First-principles data

| formula | symmetry | method | result |
|---|---|---|---|
| TlGeBr2Cl | #8 | r²SCAN+rVV10 | Ge–Cl nearest-neighbor distance 2.34 Å; Ge–Br nearest-neighbor distance 2.57 Å; Tl–Cl nearest-neighbor distance 3.22 Å |
| CsFeBP2O8(OH) | #14 | r²SCAN+U | B 2p PDOS per atom integrated over occupied states 1.1; band center ε_2p − E_VBM of occupied B states -6.67 eV; P 3p PDOS per atom integrated over occupied states 1.1; band center ε_3p − E_VBM of occupied P states -5.26 eV; O 2p PDOS per atom integrated over occupied states 5.1; band center ε_2p − E_VBM of occupied O states -3.03 eV |